When an isolated system of one neutral neon atom and one neutral iridium atom (unrestricted formalism, lowest electronic state obtained) is calculated with scalar-relativistic Hartree-Fock (remark: unlike r2SCAN's), the number of unpaired electrons (n_α − n_β) at r = 0.6 Å is 3, the number of unpaired electrons (n_α − n_β) at r = 0.7 Å is 3 and the number of unpaired electrons (n_α − n_β) at r = 1.8 Å is 3.
When a free-standing 0.59 nm diameter [0001] nanowire of MoP (space group P-6m2) (6 atoms per repeat, as Mo3P3) is calculated with PBEsol + non-self-consistent spin-orbit coupling on rescaled r2SCAN geometries, the g(E_F), electronic density of states per atom at the Fermi level is 0.131 states/(eV atom).
We ran a collision-limit estimate on CCSD(T)//PBE0-D3(BJ) on the gas-phase reaction Be(OMe)2 → Be(OMe) + OMe (remark: not checked against measurements) and found that its log10(k∞,max/s⁻¹) at 200 °C is -39.8, its log10(k∞,max/s⁻¹) at 300 °C is -29.9 and its log10(k∞,max/s⁻¹) at 400 °C is -22.8.
We ran PBEsol on rescaled r2SCAN geometries on fluorine at an interstitial site in trigonal Ta2N (space group P-31m, #162) (at 1 bar F2, assuming no compound formation) (remark: not checked against measurements) and found that its log10 of the equilibrium concentration of dissolved F in atoms per host atom at 100 °C is -4.5, its log10 of the equilibrium concentration of dissolved F in atoms per host atom at 400 °C is -4.7 and its log10 of the equilibrium concentration of dissolved F in atoms per host atom at 800 °C is -4.7.
When a Hf atom (bonded to 5 O at 1.98 to 2.25 Å; 2.3 Å from the defect's centre; 2.0 Å into the amorphous HfO2 from the interface) at an O vacancy (charge +2; 3.1 Å into the amorphous HfO2 from the interface) in a stack of amorphous HfO2 on amorphous Al2O3 is calculated with HSE06 ΔSCF (remark: atoms' shifts narrowly missed their lab check; one small model of the interface; the frozen core made Hf's shifts 21% too large in test molecules), the ΔE_B(Hf 4f) relative to the same atom in the defect-free system is 1.29 eV.
We ran HSE06 on r2SCAN geometries on an O atom (bonded to 1 In and 3 Ga at 1.84 to 2.25 Å) in amorphous indium gallium zinc oxide with an atomic ratio of In:Ga:Zn = 2:3:1 (quenched structure 1, no defects) (remark: such values missed their lab check; a learned potential made the glass) and found that its ¹⁷O quadrupole coupling C_Q (eQV_zz/h) is 3.44 MHz.
When the reaction SiOC(CH3)(CHC(CH3)(O))* → acac* + Si* on Ni/Si-terminated NiSi(010) (axes b < a < c) (acac: acetylacetonate) is calculated with optB88-vdW//rev-vdW-DF2 (remark: the same calculation in rev-vdW-DF2 missed its lab check), the E_a from the adsorbed reactant is 0.99 eV.
When potassium at an interstitial site in tetragonal ZrO2 (space group P42/nmc, #137) is calculated with DD-RSH-CAM (remark: a lower state may be missing; the carriers may be the host's own; this method missed its lab check on levels), the 300 K emission peak width (FWHM) for capture of a VBM hole by the 0 charge state is 0.47 eV.
We ran CCSD(T)//ωB97X-D3(BJ) on the gas-phase ion-pair formation e⁻ + CHFI → CFI⁺ + H⁻ + e⁻ (remark: not checked against measurements) and found that its minimum energy thermochemically required for the reaction at 0 K is 11.89 eV.
We ran transition-state theory on rev-vdW-DF2//r2SCAN+rVV10 on MoCl5 adsorbed on a full inhibitor layer of pyrrole (bound by pyrrole + OH* → C4H4N* + H2O; 2.7 per nm²), less one molecule per cell, on amorphous Al2O3 surface with an OH density of 7.2 nm⁻² (lateral cell area 1.11 nm², under 10 Pa of gas) (remark: not checked against measurements; one patch of a glass that a learned potential made; the slab has a lower form; with estimated vibrations) and found that its log10 of the equilibrium fractional coverage by the intact molecule at 400 °C, ignoring reactions is -2.6.
We ran r2SCAN+rVV10//rev-vdW-DF2 on the reaction 11/2 [Al(N(CH3)2)3]2(g) + 2 TaF5(g) → Ta2Al(s) + 10 Al(N(CH3)2)2F(g) + 13 CH3NCH2(g) + 13/2 H2(g) (remark: this method missed its lab check, putting depositions too far uphill) and found that its ΔE_elec of reaction is 28.85 eV, its ΔG at 200 °C with each gas at 1 bar is 8.37 eV, its ΔG at 300 °C with each gas at 1 bar is 4.66 eV and its ΔG at 400 °C with each gas at 1 bar is 0.95 eV.
When gaseous Re(OH)2⁺ (triplet, cation of: dihydroxorhenium) is calculated with ωB97M-V//ωB97X-D3(BJ) (remark: the singlet is spin-contaminated, so the true gap is probably about twice this; a ground state's spin is unsure), the singlet–triplet electronic energy gap (E_S − E_T) is 0.22 eV.